Computed values

Q: What does RPBE//rev-vdW-DF2 give for the reaction Co(Me-amd)2(g) + 2/3 Si3H8(g) → CoSi2(s) + HMe-amd(g) + CH3NCNCH3(g) + 1/2 C2H4(g) + 8/3 H2(g) (HMe-amd: N,N'-dimethylacetamidine, Me-amd: N,N'-dimethylacetamidinate) (remark: this method missed its lab check, putting depositions too far uphill)?
A: The electronic reaction energy is -1.39 eV, the reaction free energy with each gas at 1 bar (200 °C) is -3.44 eV, the reaction free energy with each gas at 1 bar (300 °C) is -3.83 eV and the reaction free energy with each gas at 1 bar (400 °C) is -4.22 eV.

Q: What does DD-PBE0 on HSE06 geometries give for a defect pair of a titanium atom occupying a hafnium lattice site and the hydrogen interstitial (Ti_Hf–H_i) in monoclinic HfO2 (charge 0, spin 1/2, about C1 symmetry, nucleus: Ti with 7 O at 2.08 to 2.20 Å and 1 H at 2.20 Å, part of the defect and with the most spin)?
A: The net spin on the atom (in its Voronoi cell) is 0.895 electrons.

Task: estimate the DFT-r2SCAN result for an O atom (bonded to 2 In, 1 Ga and 1 Zn; to 2 In and 1 Zn without the defect; 3.03 Å from the defect) at interstitial H (charge -1; as a hydroxyl; nearest metals Zn at 2.4 Å, In at 2.7 Å, Ga at 3.0 Å, Zn at 3.4 Å and Zn at 4.0 Å) in amorphous InGaZnO4 of low density (4.75 g/cm³) (remark: not checked against measurements; a learned potential made the glass; metals trap two of the electrons, and in HSE06 such forms are almost never as stable as charge +1; includes a lasting rearrangement of the glass; without the cell's charged background, about 0.2 eV higher per unit of positive charge; with the core hole its sign may differ).
Answer: initial-state O 1s binding-energy shift (relative to its element's mean in the defect-free film) -0.41 eV and initial-state O 1s binding-energy shift (relative to the same atom without the defect) -0.44 eV

Q: What does LDA on rescaled PBEsol geometries give for the A step (close-packed, with a square microfacet) on the (111) surface of Al3Sc (L12 structure, unreconstructed, one layer high, from the vicinal (112) surface with terraces 6.7 Å wide, lowest-energy edge termination in PBEsol at midway chemical potentials, whose least coordinated atom is Sc with 7 neighbours, with 0.33 more Sc atoms per period than the crystal and its terraces would have) (remark: such dipoles came out smaller than the few measured ones)?
A: The step dipole moment per period (positive if it lowers the work function) is 0.507 D.

Q: What does r2SCAN+rVV10//rev-vdW-DF2 give for the surface reaction SiF2_ads → SiF_ads + F_ads on single-crystal Mo(111) (remark: not checked against measurements)?
A: The reaction energy (each species adsorbed separately) is -0.16 eV.

Task: estimate the r2SCAN+rVV10 result for the reaction O-SiMe2(NMe2)* + NH2 → O-SiMe2(NMeCH2)* + NH3 (hydrogen abstraction by a radical; following O-H* + SiMe2(NMe2)2 → O-SiMe2(NMe2)* + HNMe2; the grafted Si is bonded to one O of the surface) on α-cristobalite SiO2(101) with 4.9 single Si-OH groups per nm² (1.63 nm² cell) (remark: not checked against measurements).
Answer: adsorption energy before reaction (negative if bound) -0.11 eV, reaction energy (from the separated reactants to the separated products) -0.60 eV, reaction energy (from the separated reactants to the adsorbed products, before desorption) -0.76 eV and desorption energy of the gaseous product 0.16 eV

Task: estimate the DFT-PBEsol result for Ru(0001) with Cu in a quarter of its top layer (remark: the added element's arrangement is assumed).
Answer: work function 5.04 eV

Q: What does rev-vdW-DF2 give for the Si2Cl6 adsorption complex on clean Ir(111) (coverage 0.98 per nm², intact) (remark: the same calculation in r2SCAN+rVV10 missed its lab check; at best metastable, as a reacted form is lower in r2SCAN+rVV10)?
A: The adsorption energy (negative if bound) is -0.57 eV.

Q: What does DFT-PBEsol give for the band of the umbrella of SiH3 bonded to Si (one mode per cell) at the reacting site after the step Si2H6(g) → Si2H5* + H* (at two bonded surface atoms (bare Si and bare Si)) on otherwise H-covered Si(110) (1.3 nm² cell) (remark: not checked against measurements; the product may have lower forms)?
A: The infrared intensity (per cell, field normal to the surface) is 29 km/mol.

Task: estimate the r2SCAN+rVV10 result for AlN:Sc (27.1 cat%), layered hexagonal structure with the layers fixed flat (clamped to the wurtzite phase's (0001) plane at -1% biaxial strain, one quasi-random Al35Sc13N48 cell).
Answer: effective coordination number of Al 3.4, mean bond length of Al 1.824 Å, effective coordination number of Sc 4.2, mean bond length of Sc 2.016 Å, effective coordination number of N 3.4 and mean bond length of N 1.861 Å